Computed values

compound  case  method  remark  result
SiH2F-SiH3 silicon model cluster with its Si-Si bond oxidized by CH3C(O)OOH + HF in aqueous solution  3 more explicit waters, c(etchant) = 1 mol/L, etchant preassembled, oxidation in multiple steps  ωB97M-V/C-PCM//B3LYP-D4  this method missed its lab check  relative Gibbs energy of the pre-reactive complex (25 °C, separated reactants as zero) 24.7 kJ mol⁻¹; ΔG(separated reactants → intermediate adduct) at 25 °C 52.2 kJ mol⁻¹; G_rel of TS2 (Si–O formation, Si–Si and O–O scission, 3 × H transfer, 25 °C, zero at isolated reactants) 88.1 kJ mol⁻¹; ΔG of the product complex vs. separated reactants (25 °C) -507.8 kJ mol⁻¹
aqueous Hf-O scission with H3PO4 as the etching species (Hf(OH)3-OHf(OH)3 cluster for HfO2)  with 6 extra explicit water molecules and 1 M etchant, route where the new group first attaches to the metal  LC-ωPBE-D3(BJ)/SMD//B3LYP-D4  this method missed its lab check; includes the metal's uptake of water; the metal may hold too few waters; forms with a further bridge, which can be much lower, were left out  relative Gibbs energy of the pre-reactive complex (25 °C, separated reactants as zero) -147.5 kJ mol⁻¹; first transition-state free energy referenced to the reactants at infinite separation (hafnium–oxygen bond formation, 25 °C) -109.4 kJ mol⁻¹; ΔG(INT) relative to isolated reactants (bond unbroken, new metal-bound group other than H₂O, T = 25 °C) -170.9 kJ mol⁻¹; ΔG of the product complex vs. separated reactants (25 °C) -159.8 kJ mol⁻¹
aqueous etch step in which water breaks the Si-H bond of Si(SiH3)F2-H (cluster model for silicon) with the aid of H3PO4  3 additional explicit water molecules, 1 M etchant, associative mechanism  ωB97M-V/C-PCM//B3LYP-D4  this method missed its lab check  relative Gibbs energy of the pre-reactive complex (25 °C, separated reactants as zero) 17.0 kJ mol⁻¹; Gibbs energy of activation for TS1 measured from the separated reactants (Si-O formation and H transfer, 25 °C) 69.0 kJ mol⁻¹; ΔG(separated reactants → intermediate adduct) at 25 °C 47.3 kJ mol⁻¹; relative Gibbs energy of TS2 (Si-H cleavage and H transfer, 25 °C, separated reactants = 0) 71.8 kJ mol⁻¹; ΔG of the product complex vs. separated reactants (25 °C) -76.3 kJ mol⁻¹
cleavage of the Ge-H bond of Ge(SiH3)3-H (a cluster model of SiGe) by F⁻ with NH4⁺ in aqueous solution  3 additional explicit water molecules, 1 M preassociated etchant, direct pathway without adduct formation  r2SCAN-D4/SMD//B3LYP-D4  this method missed its lab check  relative Gibbs energy of the pre-reactive complex (25 °C, separated reactants as zero) 27.7 kJ mol⁻¹; activation free energy ΔG‡ for Ge–H scission with Ge–F bond formation and H transfer at 25 °C (referenced to infinitely separated reactants) 138.4 kJ mol⁻¹; ΔG of the product complex vs. separated reactants (25 °C) 63.7 kJ mol⁻¹
the aqueous cleavage of the Si-H bond of Si(OSiH3)2(SiH3)-H (a cluster model of silicon's native oxide) by OH⁻ with N(CH3)4⁺  3 further explicit waters, etchant at 1 mol/L, its parts already together, associative path  PBE0-D3(BJ)/SMD//B3LYP-D4  this method missed its lab check  relative Gibbs energy of the pre-reactive complex (25 °C, separated reactants as zero) 26.8 kJ mol⁻¹; Gibbs energy of activation for TS1 measured from the separated reactants (Si-O formation and H transfer, 25 °C) 35.0 kJ mol⁻¹; relative Gibbs energy of intermediate 1 (adduct, 25 °C, separated reactants = 0) -6.8 kJ mol⁻¹; G(TS2) − G(separated reactants) for the Si–H bond-breaking step at 25 °C 13.5 kJ mol⁻¹; relative Gibbs energy ΔG of INT2 (bond cleaved, incoming group bound to the central atom, 25 °C, separated reactants as zero) 0.5 kJ mol⁻¹; ΔG of the product complex vs. separated reactants (25 °C) -103.2 kJ mol⁻¹
aqueous cleavage of the Si-B bond of SiF3-BH3⁻ (a cluster model of boron-doped silicon) by water  3 additional explicit water molecules, pure water, associative mechanism  ωB97M-V/C-PCM//B3LYP-D4  this method missed its lab check  relative Gibbs energy of the pre-reactive complex (25 °C, separated reactants as zero) 30.3 kJ mol⁻¹; Gibbs energy change at 25 °C on going from the separated reactants to transition state 1 (Si-O formation accompanied by 2 H transfers) 133.5 kJ mol⁻¹; relative Gibbs energy of intermediate 1 (adduct, 25 °C, separated reactants = 0) 112.3 kJ mol⁻¹; G(TS2) − G(separated reactants) for H transfer at 25 °C 143.8 kJ mol⁻¹; G_rel of intermediate 2 (adduct, 25 °C, reference: reactants at infinite separation) 3.5 kJ mol⁻¹; G_rel of the 3rd TS (Si-B bond-breaking step, T = 25 °C, zero at isolated reactants) 24.0 kJ mol⁻¹
aqueous Sc-N scission with HCl as the etching species (ScCl2(H2O)-NHSc(OH)2(H2O) cluster for ScN)  extra explicit H2O: 3, etchant: 1 mol/L, preassociated, pathway: metal binds incoming ligand first  ωB97M-V/C-PCM//B3LYP-D4  this method missed its lab check; includes the metal's uptake of water; the metal may hold too few waters; forms with a further bridge, which can be much lower, were left out  relative Gibbs energy of the pre-reactive complex (25 °C, separated reactants as zero) -153.8 kJ mol⁻¹; first transition-state free energy referenced to the reactants at infinite separation (scandium–chlorine bond formation, 25 °C) -134.0 kJ mol⁻¹; ΔG(INT) relative to isolated reactants (bond unbroken, new metal-bound group other than H₂O, T = 25 °C) -190.5 kJ mol⁻¹; ΔG‡ of the second TS (Sc–N scission with H transfer, 25 °C) measured from the separated reactants -106.8 kJ mol⁻¹; ΔG of the product complex vs. separated reactants (25 °C) -222.9 kJ mol⁻¹
Ge-H scission by NH2O⁻ (aq., GeH(SiH3)2-H cluster for SiGe)  3 additional explicit water molecules, 1 M etchant, direct pathway without adduct formation  LC-ωPBE-D3(BJ)/SMD//B3LYP-D4  this method missed its lab check  relative Gibbs energy of the pre-reactive complex (25 °C, separated reactants as zero) 27.4 kJ mol⁻¹; Gibbs energy of the activated complex minus that of the isolated reactants at 25 °C (Ge–O formation and Ge–H rupture with 2-fold hydrogen transfer) 129.3 kJ mol⁻¹; ΔG of the product complex vs. separated reactants (25 °C) 36.7 kJ mol⁻¹
aqueous cleavage of the Si-C bond of SiF3-C≡CH (a cluster model of a low-k film, as made or after a plasma) by water  3 additional explicit water molecules, pure water, associative mechanism  LC-ωPBE-D3(BJ)/SMD//B3LYP-D4  this method missed its lab check  relative Gibbs energy of the pre-reactive complex (25 °C, separated reactants as zero) 20.8 kJ mol⁻¹; relative Gibbs energy of intermediate 1 (adduct, 25 °C, separated reactants = 0) -0.9 kJ mol⁻¹; G_rel of intermediate 2 (adduct, 25 °C, reference: reactants at infinite separation) -5.4 kJ mol⁻¹; Gibbs energy of the third transition state relative to the separated reactants (Si-C breaks and 2 H transfers, 25 °C) 78.7 kJ/mol; ΔG of the product complex vs. separated reactants (25 °C) -54.4 kJ mol⁻¹
Si–As bond breaking in the As-doped Si model cluster SiH2(OH)–AsH2 by NH2O⁻ in water  3 additional explicit water molecules, 1 M etchant, associative mechanism  r2SCAN-D4/SMD//B3LYP-D4  this method missed its lab check  relative Gibbs energy of the pre-reactive complex (25 °C, separated reactants as zero) -22.0 kJ mol⁻¹; first transition-state free energy referenced to the reactants at infinite separation (silicon–oxygen bond formation, 25 °C) 12.2 kJ mol⁻¹; relative Gibbs energy of intermediate 1 (adduct, 25 °C, separated reactants = 0) -7.9 kJ mol⁻¹; relative Gibbs energy ΔG of INT2 (bond cleaved, incoming group bound to the central atom, 25 °C, separated reactants as zero) -28.5 kJ mol⁻¹; Gibbs free energy change at 25 °C from the isolated reactants to the third transition state (transfer of hydrogen) -26.2 kJ mol⁻¹; ΔG of the product complex vs. separated reactants (25 °C) -69.8 kJ mol⁻¹
aqueous cleavage of the Si-O bond of Si(OH)3-OC(O)CH3 (a cluster model of deposited SiO2) by H3PO4  3 additional explicit water molecules, 1 M etchant, associative mechanism  LC-ωPBE-D3(BJ)/SMD//B3LYP-D4  this method missed its lab check  relative Gibbs energy of the pre-reactive complex (25 °C, separated reactants as zero) 12.6 kJ mol⁻¹; first transition-state free energy referenced to the reactants at infinite separation (silicon–oxygen bond formation, 25 °C) 39.5 kJ mol⁻¹; ΔG(separated reactants → intermediate adduct) at 25 °C 21.7 kJ mol⁻¹; ΔG of the product complex vs. separated reactants (25 °C) -13.1 kJ mol⁻¹
the aqueous oxidation of the Si-Ge bond of SiH3-GeH3 (a cluster model of SiGe) by H2SO5  3 further explicit waters, etchant at 1 mol/L, its parts already together, one-step oxidation  ωB97M-V/SMD//B3LYP-D4  this method missed its lab check  relative Gibbs energy of the pre-reactive complex (25 °C, separated reactants as zero) 28.1 kJ mol⁻¹; relative Gibbs energy of the TS referenced to separated reactants (Si-O forms, Ge-O forms, Si-Ge breaks, O-O breaks, 2 H transfers, 25 °C) 133.7 kJ mol⁻¹; ΔG of the product complex vs. separated reactants (25 °C) -422.7 kJ mol⁻¹
H2SO5 oxidation of the Si–H bond in Si(OSiH3)(SiH3)2-H in water (cluster model of native oxide on Si)  1 mol dm⁻³ preassociated etchant, 3 further water molecules treated explicitly, oxidation in one elementary step  r2SCAN-D4/SMD//B3LYP-D4  this method missed its lab check  relative Gibbs energy of the pre-reactive complex (25 °C, separated reactants as zero) 29.0 kJ mol⁻¹; activation Gibbs energy ΔG‡ with respect to separated reactants, Si–O and H–O bonds forming, Si–H and O–O bonds breaking, H transfer, 25 °C 100.6 kJ mol⁻¹; ΔG of the product complex vs. separated reactants (25 °C) -413.3 kJ mol⁻¹
F⁻-mediated splitting of Si(OH)F2-OSiH3 (SiO2 model cluster) at its Si–O bond under aqueous conditions  4 additional explicit water molecules, 1 M etchant, associative mechanism  PBE0-D3(BJ)/SMD//B3LYP-D4  this method missed its lab check  relative Gibbs energy of the pre-reactive complex (25 °C, separated reactants as zero) 6.9 kJ mol⁻¹; relative Gibbs energy of intermediate 1 (adduct, 25 °C, separated reactants = 0) -14.5 kJ mol⁻¹; relative free energy of TS2 at 25 °C (Si-O bond formation, separated reactants taken as zero) 18.5 kJ mol⁻¹; G_rel of intermediate 2 (adduct, 25 °C, reference: reactants at infinite separation) 19.1 kJ mol⁻¹; TS3 Gibbs energy vs. free reactants (2 H transfers, 25 °C) 44.7 kJ mol⁻¹; ΔG(separated reactants → adduct IM3) at 25 °C 46.8 kJ mol⁻¹
the aqueous cleavage of the Si-N bond of Si(NHSiH3)2F-NHSiH3 (a cluster model of silicon nitride) by water (helped by acetic acid)  3 further explicit waters, etchant at 1 mol/L, associative path  ωB97M-V/C-PCM//B3LYP-D4  this method missed its lab check  relative Gibbs energy of the pre-reactive complex (25 °C, separated reactants as zero) 30.7 kJ mol⁻¹; first transition-state free energy referenced to the reactants at infinite separation (silicon–oxygen bond formation, 25 °C) 55.8 kJ mol⁻¹; relative Gibbs energy of intermediate 1 (adduct, 25 °C, separated reactants = 0) 47.3 kJ mol⁻¹; G(TS2) − G(separated reactants) for H transfer at 25 °C 51.1 kJ mol⁻¹; G_rel of intermediate 2 (adduct, 25 °C, reference: reactants at infinite separation) 38.2 kJ mol⁻¹; ΔG(separated reactants → adduct IM3) at 25 °C 19.6 kJ mol⁻¹
breaking of the Zn-Se bond in a cluster model of ZnSe, Zn(OH)(H2O)2-SeH, on reaction with OH⁻ in the aqueous phase  with 3 extra water molecules treated explicitly, 1 mol L⁻¹ etchant, via hydrolysis  PBE0-D3(BJ)/SMD//B3LYP-D4  this method missed its lab check; includes the metal's uptake of water; the metal may hold too few waters  relative Gibbs energy of the pre-reactive complex (25 °C, separated reactants as zero) -34.3 kJ mol⁻¹; free-energy barrier from the separated reactants for Zn–O bond formation and Zn–Se bond cleavage at 25 °C 12.5 kJ mol⁻¹; ΔG of the product complex vs. separated reactants (25 °C) 2.4 kJ mol⁻¹
GeH2(OH)-GeH3 germanium cluster model with its Ge-Ge bond oxidized by H2O2 and F⁻ in aqueous solution  1 mol dm⁻³ preassociated etchant, 3 further water molecules treated explicitly, oxidation in one elementary step  ωB97M-V/C-PCM//B3LYP-D4  this method missed its lab check  relative Gibbs energy of the pre-reactive complex (25 °C, separated reactants as zero) 19.3 kJ mol⁻¹; G_TS − G_reactants (separated reactants) for making 2 Ge-O bonds, breaking Ge-Ge and O-O and transferring H, at 25 °C 118.3 kJ mol⁻¹; ΔG of the product complex vs. separated reactants (25 °C) -351.9 kJ mol⁻¹
aqueous oxidation of the Ge-H bond of GeH2(GeH3)-H (a cluster model of germanium) by peracetic acid with HF  1 mol dm⁻³ preassociated etchant, 3 further water molecules treated explicitly, oxidation in one elementary step  PBE0-D3(BJ)/SMD//B3LYP-D4  this method missed its lab check  relative Gibbs energy of the pre-reactive complex (25 °C, separated reactants as zero) 23.3 kJ mol⁻¹; free energy of activation relative to isolated reactants at 25 °C for germanium–oxygen and hydrogen–oxygen bond formation with germanium–hydrogen and oxygen–oxygen bond cleavage and transfer of 2 H 100.4 kJ mol⁻¹; ΔG of the product complex vs. separated reactants (25 °C) -350.4 kJ mol⁻¹
aqueous Si-O scission with the H3PO4/H3O⁺ pair as the etchant (Si(OSiH3)(OH)2-OSiH3 cluster for SiO2)  3 additional explicit water molecules, 1 M preassociated etchant, associative pathway  LC-ωPBE-D3(BJ)/SMD//B3LYP-D4  this method missed its lab check  relative Gibbs energy of the pre-reactive complex (25 °C, separated reactants as zero) 28.0 kJ mol⁻¹; first transition-state free energy referenced to the reactants at infinite separation (silicon–oxygen bond formation, 25 °C) 71.9 kJ mol⁻¹; relative Gibbs energy of intermediate 1 (adduct, 25 °C, separated reactants = 0) 59.4 kJ mol⁻¹; G(TS2) − G(separated reactants) for H transfer at 25 °C 67.0 kJ mol⁻¹; G_rel of intermediate 2 (adduct, 25 °C, reference: reactants at infinite separation) 68.4 kJ mol⁻¹; ΔG of the product complex vs. separated reactants (25 °C) 42.3 kJ mol⁻¹
acid-mediated hydrolysis of the silicon–chlorine bond by aqueous H3O⁺ on a halogen-etched silicon surface modeled as a Si(SiH3)3–Cl cluster  etchant at 1 mol/L, no additional explicit waters, direct adduct-free path  DLPNO-CCSD(T)/CBS//B3LYP-D4 plus ωB97M-V/SMD solvation  this method missed its lab check; with so few waters the separated reactants lie too high, so the etchant seems too reactive  relative Gibbs energy of the pre-reactive complex (25 °C, separated reactants as zero) 31.2 kJ mol⁻¹; transition-state free energy relative to infinitely separated reactants at 25 °C (Si–O bond forms as Si–Cl bond breaks, with H transfer) 202.0 kJ mol⁻¹; ΔG of the product complex vs. separated reactants (25 °C) 70.0 kJ mol⁻¹
aqueous cleavage of the Si-O bond of Si(NH2)(OH)2-OSiH3 (a cluster model of silicon oxynitride) by HO2⁻ (keeping its O-O bond)  3 additional explicit water molecules, 1 M etchant, associative mechanism  DLPNO-CCSD(T)/CBS//B3LYP-D4 plus ωB97M-V/SMD solvation  this method missed its lab check  relative Gibbs energy of the pre-reactive complex (25 °C, separated reactants as zero) -2.4 kJ mol⁻¹; Gibbs energy of activation for TS1 measured from the separated reactants (Si-O formation and H transfer, 25 °C) 45.5 kJ mol⁻¹; relative Gibbs energy of intermediate 1 (adduct, 25 °C, separated reactants = 0) 9.0 kJ mol⁻¹; G(TS2) − G(separated reactants) for H transfer at 25 °C 23.2 kJ mol⁻¹; G_rel of intermediate 2 (adduct, 25 °C, reference: reactants at infinite separation) 1.6 kJ mol⁻¹; Gibbs energy ΔG of transition state 3 (silicon–oxygen bond formation) at 25 °C with respect to the reactants at infinite separation 37.4 kJ mol⁻¹
Ge wet-etch step modeled by Ge-Ge cleavage of the GeH2(GeH3)-GeH3 cluster with HF in water  direct path (no adduct), 1 extra explicit water, 1 M etchant  r2SCAN-D4/SMD//B3LYP-D4  this method missed its lab check  relative Gibbs energy of the pre-reactive complex (25 °C, separated reactants as zero) 24.9 kJ mol⁻¹; ΔG_TS (relative to separated reactants, Ge-F formation, Ge-Ge cleavage, H transfer, T = 25 °C) 189.5 kJ mol⁻¹; ΔG of the product complex vs. separated reactants (25 °C) 30.7 kJ mol⁻¹
aqueous reaction of water with the SiO2 model cluster Si(OSiH3)(OH)2-OSiH3 that breaks the Si–O bond  2 additional explicit water molecules, pure water, associative mechanism  DLPNO-CCSD(T)/CBS//B3LYP-D4 plus ωB97M-V/SMD solvation  this method missed its lab check  relative Gibbs energy of the pre-reactive complex (25 °C, separated reactants as zero) 18.9 kJ mol⁻¹; first transition-state free energy referenced to the reactants at infinite separation (silicon–oxygen bond formation, 25 °C) 66.2 kJ mol⁻¹; relative Gibbs energy of intermediate 1 (adduct, 25 °C, separated reactants = 0) 63.3 kJ mol⁻¹; G_rel of intermediate 2 (adduct, 25 °C, reference: reactants at infinite separation) 102.0 kJ mol⁻¹; ΔG of the product complex vs. separated reactants (25 °C) 34.6 kJ mol⁻¹
SiON wet-etch step in which H2F3⁻ cleaves the Si-O bond of the model cluster Si(NH2)2(OH)-OSiH3 in water  3 additional explicit water molecules, 1 M etchant, associative mechanism  ωB97M-V/C-PCM//B3LYP-D4  this method missed its lab check  relative Gibbs energy of the pre-reactive complex (25 °C, separated reactants as zero) 13.9 kJ mol⁻¹; first transition-state free energy referenced to the reactants at infinite separation (silicon–fluorine bond formation, 25 °C) 46.1 kJ mol⁻¹; relative Gibbs energy of intermediate 1 (adduct, 25 °C, separated reactants = 0) -31.6 kJ mol⁻¹; G(TS2) − G(separated reactants) for H transfer at 25 °C 0.1 kJ mol⁻¹; G_rel of intermediate 2 (adduct, 25 °C, reference: reactants at infinite separation) -20.2 kJ mol⁻¹; Gibbs energy ΔG of transition state 3 (silicon–fluorine bond formation) at 25 °C with respect to the reactants at infinite separation -2.9 kJ mol⁻¹
the aqueous cleavage of the Si-O bond of Si(OH)F2-OH by two HF  3 further explicit waters, etchant at 1 mol/L, its parts already together, associative path  PBE0-D3(BJ)/SMD//B3LYP-D4  this method missed its lab check  relative Gibbs energy of the pre-reactive complex (25 °C, separated reactants as zero) 12.5 kJ mol⁻¹; Gibbs energy change at 25 °C on going from the separated reactants to transition state 1 (Si-F formation accompanied by 2 H transfers) 42.9 kJ mol⁻¹; relative Gibbs energy of intermediate 1 (adduct, 25 °C, separated reactants = 0) 11.2 kJ mol⁻¹; G_rel of intermediate 2 (adduct, 25 °C, reference: reactants at infinite separation) 12.6 kJ mol⁻¹; G_rel of the 3rd TS (Si-O bond-breaking step, T = 25 °C, zero at isolated reactants) 38.5 kJ mol⁻¹; ΔG of the product complex vs. separated reactants (25 °C) -11.1 kJ mol⁻¹
reaction Sn(CH3)(OH)2-OSn(OH)2CH3 + HCl (aqueous Sn–O cleavage, tin-oxo resist cluster model)  extra explicit H2O: 3, etchant: 1 mol/L, preassociated, pathway: metal binds incoming ligand first  ωB97M-V/SMD//B3LYP-D4  this method missed its lab check; includes the metal's uptake of water; the metal may hold too few waters; forms with a further bridge, which can be much lower, were left out  relative Gibbs energy of the pre-reactive complex (25 °C, separated reactants as zero) -49.4 kJ mol⁻¹; first transition-state free energy referenced to the reactants at infinite separation (tin–chlorine bond formation, 25 °C) -36.0 kJ mol⁻¹
B(OH)2-OSi(OH)3 + HF reaction in water (B–O cleavage, borosilicate glass cluster model)  1 further explicit water, etchant at 1 mol/L, associative path  LC-ωPBE-D3(BJ)/SMD//B3LYP-D4  this method missed its lab check  relative Gibbs energy of the pre-reactive complex (25 °C, separated reactants as zero) 19.5 kJ mol⁻¹; Gibbs energy of activation for TS1 measured from the separated reactants (B-F formation and H transfer, 25 °C) 56.9 kJ mol⁻¹; relative Gibbs energy of intermediate 1 (adduct, 25 °C, separated reactants = 0) 54.9 kJ mol⁻¹; G(TS2) − G(separated reactants) for H transfer at 25 °C 69.2 kJ mol⁻¹; G_rel of intermediate 2 (adduct, 25 °C, reference: reactants at infinite separation) 17.6 kJ mol⁻¹; TS3 Gibbs energy vs. free reactants (2 H transfers, 25 °C) 52.7 kJ mol⁻¹
the aqueous oxidation of the Ga-P bond of Ga(OH)2(H2O)-PH2 (a cluster model of GaP) by H2O2  no further explicit waters, etchant at 1 mol/L, multistep oxidation  PBE0-D3(BJ)/SMD//B3LYP-D4  this method missed its lab check; includes the metal's uptake of water; the metal may hold too few waters  relative Gibbs energy of the pre-reactive complex (25 °C, separated reactants as zero) 2.6 kJ mol⁻¹; Gibbs energy of the first transition state relative to the separated reactants (Ga-O forms, Ga-O breaks and H transfer, 25 °C) 59.6 kJ/mol; ΔG(INT1) at 25 °C relative to separated reactants (scissile bond intact, incoming non-water ligand coordinated to the metal) 6.6 kJ mol⁻¹; G_rel of the 2nd TS (3 H transfers, T = 25 °C, zero at isolated reactants) 75.1 kJ mol⁻¹; Gibbs free energy of the second intermediate (bond intact, new non-water ligand on the metal) relative to the separated reactants at 25 °C 23.5 kJ mol⁻¹; relative free energy of the third TS with respect to the separated reactants, P-O forms, Ga-P breaks, O-O breaks and H transfers, 25 °C 82.6 kJ mol⁻¹
the aqueous cleavage of the Ge-Si bond of GeH(SiH3)2-SiH3 (a cluster model of SiGe) by NH2O⁻  3 further explicit waters, etchant at 1 mol/L, direct path with no adduct  ωB97M-V/SMD//B3LYP-D4  this method missed its lab check  relative Gibbs energy of the pre-reactive complex (25 °C, separated reactants as zero) 27.4 kJ mol⁻¹; intermediate free energy referenced to the free reactants (bond broken, entering group bonded to the centre, 25 °C) 111.5 kJ mol⁻¹; ΔG(separated reactants → TS2) for Ge–O bond formation with transfer of H at 25 °C 132.5 kJ mol⁻¹; ΔG of the product complex vs. separated reactants (25 °C) 34.6 kJ mol⁻¹
the aqueous cleavage of the Ge-Si bond of GeH2(OH)-SiH3 (a cluster model of SiGe) by water (helped by H3PO4)  3 further explicit waters, etchant at 1 mol/L, direct path with no adduct  LC-ωPBE-D3(BJ)/SMD//B3LYP-D4  this method missed its lab check  relative Gibbs energy of the pre-reactive complex (25 °C, separated reactants as zero) 20.7 kJ mol⁻¹; G(TS1) − G(separated reactants) at 25 °C (forming Ge–O and breaking Ge–Si with H transfer) 178.6 kJ mol⁻¹; intermediate free energy referenced to the free reactants (bond broken, entering group bonded to the centre, 25 °C) 171.3 kJ mol⁻¹; G_rel of the 2nd TS (3 H transfers, T = 25 °C, zero at isolated reactants) 171.6 kJ mol⁻¹; ΔG of the product complex vs. separated reactants (25 °C) 3.8 kJ mol⁻¹
HF2⁻-driven Si-O bond-breaking step of Si(CH3)2-O within the low-k organosilicate model ring Si(CH3)2O(SiH2O)3, in water  3 additional explicit water molecules, 1 M etchant, associative mechanism  PBE0-D3(BJ)/SMD//B3LYP-D4  this method missed its lab check  relative Gibbs energy of the pre-reactive complex (25 °C, separated reactants as zero) 32.8 kJ mol⁻¹; first transition-state free energy referenced to the reactants at infinite separation (silicon–fluorine bond formation, 25 °C) 79.6 kJ mol⁻¹; ΔG(separated reactants → intermediate adduct) at 25 °C 76.5 kJ mol⁻¹; ΔG of the product complex vs. separated reactants (25 °C) 28.0 kJ mol⁻¹
aqueous cleavage of the Ti-N bond of Ti(OOH)(OH)2-NHTi(OH)3 (a cluster model of titanium nitride in peroxide) by H3PO4  with 3 extra explicit water molecules and 1 M etchant, route where the new group first attaches to the metal  PBE0-D3(BJ)/SMD//B3LYP-D4  this method missed its lab check; includes the metal's uptake of water; the metal may hold too few waters; forms with a further bridge, which can be much lower, were left out  relative Gibbs energy of the pre-reactive complex (25 °C, separated reactants as zero) -30.2 kJ mol⁻¹; first transition-state free energy referenced to the reactants at infinite separation (titanium–oxygen bond formation, 25 °C) 4.1 kJ mol⁻¹; ΔG(INT) relative to isolated reactants (bond unbroken, new metal-bound group other than H₂O, T = 25 °C) -43.5 kJ mol⁻¹; ΔG‡ of the second TS (Ti–N scission with H transfer, 25 °C) measured from the separated reactants -17.1 kJ mol⁻¹; ΔG of the product complex vs. separated reactants (25 °C) -119.9 kJ mol⁻¹